Computed values

| crystal | symmetry | functional | remark | mixing energy relative to SrRuO3 and SrPbO3 in the Cmcm structure [meV per atom] |
|---|---|---|---|---|
| PbRuSr2O6 | No. 12 | DFT (LDA) | doubtful: it includes the strain energy of another functional's geometry | 43.00 |